DFT results

a-InGaZnO (In:Ga:Zn = 2:1:2), In atom (bonded to 4 O; 2.99 Å from the defect) at interstitial H (charge -1; as H on metal; nearest metals Zn at 1.6 Å, Ga at 2.9 Å, In at 3.0 Å, Zn at 3.0 Å and In at 3.5 Å)
functional: HSE06 on r2SCAN geometries
remark: such values missed their lab check, which had only other elements; a learned potential made the glass; usually not the lowest form at this charge
¹¹⁵In C_Q: -331 MHz

RuAl(110) with 1.0 Br per square nanometre adsorbed on its terrace, etch step *RuBr + *Br → RuBr2(g) (the Ru is an adatom, and takes Br from the terrace), 1.00 nm² cell
functional: r2SCAN+rVV10
remark: not checked against measurements; its electronic state is in doubt; r2SCAN+rVV10's magnetism here may be an artefact; the open-shell product is less sure
desorption energy of the product molecule: 4.82 eV

aqueous-phase oxidation of AlCl2(H2O)-AsH2 (a model cluster for AlAs) with Br2 at the Al-As bond, 3 further explicit waters, etchant at 1 mol/L, multistep oxidation
functional: B3LYP-D4/C-PCM
remark: this method missed its lab check; rough, as its top isn't a saddle; the metal has fewer neighbors than in many solids, so may react far more easily than its film; the metal may hold too few waters; ωB97M-V's barriers on metals are below measured ones
ΔG at 25 °C from the lower to the upper of the two points defining the ωB97M-V barrier: 1.0 kJ mol⁻¹

gaseous Rh((CH3)3CNH)Cl2
functional: ωB97X-D3(BJ)
remark: a ground state's spin is unsure
permanent electric dipole moment (μ): 4.18 D

non-crystalline TiSi2O6, one Ar atom, at one cell's lowest site, centred 3.23 Å from the nearest atom of the undisturbed glass, closest contact Ar to O 3.25 Å
functional: PBE0-D3(BJ) on r2SCAN+rVV10 geometries
remark: not checked against measurements; a learned potential made the glass
ΔE_sol (free gas → dissolved state, negative if exothermic): -0.25 eV

pristine Mo(110), band of the skeletal bend at CH bonded to two C and three Mo (the highest in wavenumber of 5 such; one mode per cell) at the reacting site after the step Pt(MeCp)Me3 → Pt(MeCp)Me2* + Me*, 1.1 nm² cell
functional: r2SCAN+rVV10
remark: not checked against measurements; other bonds also changed, which the equation doesn't show; the product may have lower forms
absolute IR intensity A per cell (E-field perpendicular to the surface): 0.9 km/mol

α-cristobalite SiO2(101) surface with 4.9 single silanol groups per nm², band of the antisymmetric N-C stretch of CH3 bonded to N (mixed with the rock of CH3 bonded to N; the lower in wavenumber of 2 such; one mode per cell) at the reacting site before the step O-Hf(C5H5)(NMe2)2* → O-HfH(C5H5)(NMe2)* + MeN=CH2 (earlier: HfCp(NMe2)3 binds at O-H and loses NMe2 as HNMe2), 1.6 nm² cell
functional: r2SCAN+rVV10
remark: such values missed their lab check in r2SCAN+rVV10
harmonic wavenumber: 1131 1/cm

rutile stannic oxide, Os_Sn defect, net spin 1 μB at charge +3 and 0 μB at charge +2
functional: HSE
remark: such barriers missed their lab check, and real ones can be far lower
classical barrier to electron trapping by the defect in charge state +3, from configuration-coordinate curves: 1.29 eV
Marcus activation energy for electron capture by the defect in charge state +3: 1.36 eV
classical h⁺ capture barrier (CCD curve crossing, q_initial = +2): 0.13 eV
hole capture barrier from Marcus theory (initial charge state +2): 0.13 eV

HBr-dosed clean amorphous HfO2, 7.5 HBr/nm², recoil ejection of Br from the surface, kick along the outward normal to the Br atom, which has no covalent bonds to the surface and lies 2.23 Å below the highest atom, 1.19 nm² cell at 0 K, one trajectory after a recoil of 5.44 eV
functional: r2SCAN molecular dynamics
remark: a learned potential made the glass
mag. moment on the Br (atomic spheres, 119.8 fs): 0.00 μ_B
mag. moment on the Br (atomic spheres, 142.3 fs): 0.00 μ_B
mag. moment on the Br (atomic spheres, 164.8 fs): 0.00 μ_B

Ir(111)-(2×2) with 0.25 ML of O in fcc sites, Cl atom (in Cl4Ta; bonded to Ta) of reacted TaCl5 (split into Cl4Ta (on Ir and O) and Cl (on Ir)), coverage 0.98 per nm²
functional: r2SCAN ΔSCF on r2SCAN+rVV10 geometries
remark: not checked against measurements; other products may be lower
ΔEB(Cl 2p3/2) + Φ(adsorbate-free surface), relative to the average over 5 Cl bonded to Ta in gaseous TaCl5: -2.35 eV
initial-state part of the Cl 2p3/2 shift (relative to Cl bonded to Ta in gaseous TaCl5, a mean over 5 such atoms, after adding the adsorbate-free surface's work function): -0.53 eV
final-state (screening) part of the Cl 2p3/2 shift (relative to Cl bonded to Ta in gaseous TaCl5, a mean over 5 such atoms, after adding the adsorbate-free surface's work function): -1.82 eV

α-AlF3(01-12) at its fivefold site, ligand transfer F* + SiCl4 → Cl* + SiFCl3, which hands Cl to a top Al atom (originally bonded to 5 F; already with 1 Cl in place of as many F), 1.92 nm² cell
functional: transition-state theory on HSE06-D3(BJ)//r2SCAN+rVV10
remark: r2SCAN+rVV10 missed its lab check on barriers; other bonds change too; the barrier may be largely the molecule's release from another site
log10 of the reaction rate per free site (s⁻¹) from the gas at 1 Torr and 150 °C: -0.7
log10 of the reaction rate per free site (s⁻¹) from the gas at 1 Torr and 250 °C: -0.5
log10 of the reaction rate per free site (s⁻¹) from the gas at 1 Torr and 350 °C: -0.4
log10 of the kinetic constant in s⁻¹ for the adsorbed molecule passing over the barrier at 150 °C: 3.8
log10 of the kinetic constant in s⁻¹ for the adsorbed molecule passing over the barrier at 250 °C: 5.3
log10 of the kinetic constant in s⁻¹ for the adsorbed molecule passing over the barrier at 350 °C: 6.3

amorphous indium zinc oxide with an atomic In:Zn ratio of 1:2, Zn atom (bonded to 4 O; 2.69 Å from the defect) at interstitial H (charge +1; as a hydroxyl; nearest metals Zn at 2.4 Å, Zn at 2.5 Å, Zn at 2.6 Å, Zn at 2.7 Å and In at 2.7 Å)
functional: LAK on r2SCAN geometries
remark: such values missed their lab check; a learned potential made the glass
C_Q (e²qQ/h) of ⁶⁷Zn: 21.0 MHz

Lu in place of Hf at the 180° domain wall on (010) in polar orthorhombic (Pca21) Hf0.5Zr0.5O2, with the tetragonal pattern reversed and the polar layers in register, which is locally Pbca, cations ordered in planes that alternate along c, charge -1, defect at (0, 0, 0) of the non-polar parent's cell, one defect per 53 Å² of wall, wall moving with oxygen crossing the cation plane
functional: PBEsol on r2SCAN+rVV10 geometries
remark: not checked against measurements
barrier to domain-wall motion in the defect-free reference, same wall area: 0.729 eV

MgZnO2 (Pmc2₁) with 3.12% Si on the Zn site, 6.6×10²⁰ Si atoms/cm³, ordered alloy, periodic array of neutral dopants, at the undoped r2SCAN lattice, no spin-orbit coupling
functional: r²SCAN
remark: the same calculation in HSE06 missed its lab check
computed doping-induced band gap change between the host-like band edges: -0.101 eV

monoclinic zirconium oxide, vanadium incorporated on the Zr sublattice, charge 0, spin 1/2, about C1 symmetry, nucleus: V with 6 O at 1.76 to 2.35 Å, part of the defect and with the most spin
functional: DD-PBE0 on HSE06 geometries
remark: not checked against measurements
⁵¹V nuclear quadrupole coupling constant (NQCC): -9.93 MHz

C substituting for Si at the Σ5 (210)[001] symmetric tilt grain boundary in diamond-cubic Si, charge 0, one solute atom per 0.99 nm²
functional: r²SCAN
remark: not checked against measurements
solute segregation energy to the lowest-energy site from a substitutional site in bulk Si (negative if bound): -0.43 eV

adsorbed CH3NC(CH3)NCH2 → adsorbed CH3NC(CH2)NCH2 + adsorbed H on η2-CuAl(001) with Al/Cu termination, lattice axes labelled so that b < c < a
functional: harmonic transition-state theory on rev-vdW-DF2
remark: this method missed its lab check on barriers
decadic logarithm of the forward rate coefficient in s⁻¹ at 200 °C: -1.5
decadic logarithm of the forward rate coefficient in s⁻¹ at 300 °C: 0.9
decadic logarithm of the forward rate coefficient in s⁻¹ at 400 °C: 2.7
log10 kb (s⁻¹ per site, unit coverages) at 300 °C: 7.1
common logarithm of the reaction probability per molecule striking the surface from the gas at 300 °C: 0.0

the gas-phase reaction MgCp(OSiMe3) → MgCp + OSiMe3
functional: a collision-limit estimate on ωB97M-V//PBE0-D3(BJ)
remark: not checked against measurements
upper bound on log10(k∞/s⁻¹) at 200 °C: -35.8
upper bound on log10(k∞/s⁻¹) at 300 °C: -26.3
upper bound on log10(k∞/s⁻¹) at 400 °C: -19.7

(Be, W) co-doped rutile TiO2 with 1 Be and 1 W on Ti sites in 16 formula units, lowest arrangement found, stress-free, space group P1, the ideal rutile cell's axes a ≤ b, single domain at 0 K and fixed strain
functional: r2SCAN+rVV10 with PBEsol's Born charges and ε∞
remark: this method missed its lab check; the rutile cell is partly reconstructed; the rutile cell can't hold a distortion that may lower it; the cell is polar, so this may be a frozen ferroelectric's response; undoped rutile TiO2 comes out much too soft
average static dielectric constant: 122
static relative permittivity along the a axis: 96.2
εb(0): 113
c-axis static κ: 156

a shorted capacitor of polar (Pca21) Hf0.5Zr0.5O2 (001) between Mo(110) electrodes, 8 cation planes thick, ordered alloy, bcc Mo strained to fit the film, abrupt single-domain model, polarization counted from cubic fluorite, with 1/6 O added for each outermost cation at its top interface, at the top electrode
functional: PBEsol on r2SCAN+rVV10 geometries
remark: the same calculation in r2SCAN+rVV10 missed its lab check; includes any change in the interface's bonding
switching-induced shift of the electron injection barrier (P away from minus toward the electrode): -0.22 eV

hydrogenated amorphous Si network (H12Si108) in which 10% of the atoms are H, reaction Si-Si + H2S → Si-SH + H-Si of one molecule with one Si-Si bond, at one 2.41 Å bond picked as typical, with the attacked Si bonded to 4 Si, and the leaving Si to 4 Si at angles of 90°, 107° and 118° to the bond
functional: rev-vdW-DF2 on r2SCAN+rVV10 geometries
remark: barely checked against measurements; a learned potential made the glass; probably about 0.2 eV too low, to judge by coupled cluster on molecules
reaction barrier measured from the molecule's most stable state beside the bond: 1.23 eV

detachment of a ligand from Rh(acac)3* to form Rh(acac)2* and acac* on the (100) facet of rhodium, acac: acetylacetonate
functional: optB88-vdW//rev-vdW-DF2
remark: this method puts whole depositions too far uphill
reaction energy with each species adsorbed separately: -1.60 eV

CH3CH2CH2C on the Mo/Si-terminated (110) surface of tetragonal MoSi2
functional: rev-vdW-DF2
remark: this method missed its lab check
formation energy relative to CH4(g) and H2(g): 1.90 eV

bare Ti(0001), surface Ti atom (bonded to H and 9 Ti, and to C of the adsorbate; 0.1 Å above the adsorbate-free surface's top heavy atom) beside reacted SiMe3(NMe2) (split into C5H14NSi (on Ti) and H (on Ti)), coverage 0.84 per nm²
functional: r2SCAN ΔSCF on r2SCAN+rVV10 geometries
remark: its lab check passed, but had no case like this; other products may be lower
Ti 2p3/2 core-level binding energy relative to EF (calibrated against one experimental peak): 453.77 eV
Ti 2p3/2 binding energy shift relative to the substrate peak: 0.04 eV
initial-state contribution to the substrate-referenced titanium 2p3/2 binding-energy shift: 0.18 eV
final-state term of ΔEB(Ti 2p3/2) relative to the substrate peak: -0.14 eV